Calculated properties

r2SCAN+rVV10 gives SmCsS2(10-11) surface (R-3m) (terminated by half a plane of Cs, with S beneath, from the bulk band edges) (remark: 4f levels left out) an E_vac − E_VBM of 4.34 eV.
DFT (r2SCAN) predicts that the (0001) surface of Mg23Al30 (R-3) (ending in 3 Al over Mg and, on the other side, ending in 6 Mg over 3 Al) has a mean specific surface energy of 0.87 J/m² and an azimuthally averaged mean surface stress (tensile > 0) of 0.7 N/m.
r2SCAN+U gives WInO4(331) surface (Cmmm) (O-terminated, with InWO2 beneath) a site-projected magnetic moment of the outermost W atoms of 0.00 Bohr magnetons.
DFT (r2SCAN) predicts that a disordered solid solution of MnRh0.75Ir0.25 (Pm-3m) has a mean absolute spin magnetic moment within Mn atomic spheres of 3.85 Bohr magnetons, a mean absolute spin magnetic moment within Ir atomic spheres of 0.10 Bohr magnetons and a mean absolute spin magnetic moment within Rh atomic spheres of 0.17 Bohr magnetons.
DFT (r2SCAN) predicts that alpha-Ga5Fe6(110) surface (FeGa-terminated, with Fe beneath and, on the other side, Ga-terminated, with Fe beneath) has a mean specific surface energy of 1.84 J/m² and an azimuthally averaged mean surface stress (tensile > 0) of 1.5 N/m.
DFT (r2SCAN) gives Al2Fe3Cr(010) surface (Cmmm) (CrFe2Al-terminated, with CrFe2Al beneath) an electron work function of 4.67 eV.
PBE0 gives the complex formed by a nitrogen self-interstitial and a silicon-on-aluminum substitution in wurtzite aluminum nitride an E_b for Si_Al⁺ + N_i⁺ → (Si_Al–N_i)²⁺ (isolated defects minus complex) of -0.65 eV, an E_b for Si_Al⁺ + N_i⁰ → (Si_Al–N_i)⁺ (isolated defects minus complex) of 0.27 eV and an E_b for Si_Al⁺ + N_i⁻ → (Si_Al–N_i)⁰ (isolated defects minus complex) of 1.24 eV.
DD-RSH-CAM gives F on S's site in Ba5Se4S (Immm) a (+/0) level relative to the valence band maximum of 3.45 eV and a (+/0) level's depth below the conduction band minimum of 0.04 eV.
DFT (r2SCAN) predicts that Fe6ZrGe4(01-12) surface (R-3m) (Ge-terminated, with 2 Fe beneath) has an outward relaxation of surface Ge atoms relative to the slab center of -0.02 Å.
DFT (r2SCAN) gives InTi4N(010) surface (Cmcm) (terminated by half a plane of Ti, with TiInN beneath) an isotropic part of the surface stress tensor (positive for tension) of 1.0 N/m.
DFT (r2SCAN) predicts that AlIn3N4(010) surface (Cm) (AlIn3N4-terminated, with AlIn3N4 beneath) has an outward relaxation of surface Al atoms relative to the slab center of -0.44 Å.
r2SCAN with HSE06 band edges gives a chlorine-on-oxygen substitution in erbium pyrogermanate (P41212) (Wyckoff site 8b, x = 0.06, y = 0.66, z = 0.18, growth conditions minimizing the defect formation energy) a defect formation energy at the valence band maximum (q = +1) of -1.53 eV and a defect formation energy at the valence band maximum (q = -1) of 6.99 eV.
DFT (r2SCAN) gives TbCsP4O12(001) surface (P21) (terminated by O (out of 3 O), with P, 2 O (out of 3 O) and CsO beneath) an outward relaxation of surface O atoms relative to the slab center of -0.02 Å.
hybrid DFT (HSE06) predicts that W2MnSe2S4(100) surface (Pc) (S-terminated, with W, S and S beneath, from the bulk band edges) has an E_vac − E_VBM of 5.02 eV.
hybrid DFT (HSE06) gives Co on Zn's site in Zn2SiO4 (I-42d) a (+/0) level relative to the valence band maximum of 1.26 eV and a (+/0) level's depth below the conduction band minimum of 3.47 eV.
r2SCAN with HSE06 band edges gives antisite titanium on the zirconium sublattice in PZT 50/50 (P4mm) (remark: further charges may be stable) an unpaired-spin count for q = +4 of 0.00, an unpaired-spin count for q = 0 of 0.00 and an unpaired-spin count for q = -1 of 1.